EuCoC4 [Pbam] was studied in PBE+U, where its largest on-site spin moment equals 6.820 Bohr magnetons.
Within GGA-PBE, Li2CoTiO4 [P-1] is found to have a largest on-site spin moment of 2.415 Bohr magnetons and an energy relative to the ordered C2/m structure of 7.531 meV/atom.
SrMnSbF [P4/nmm] (+1.5% equibiaxial strain in (001)) was studied in GGA-PBE, where its largest on-site spin moment equals 4.321 Bohr magnetons.
SrBiFeMnO6 [R3] was studied in PBE+U, where its largest on-site spin moment equals 4.156 Bohr magnetons.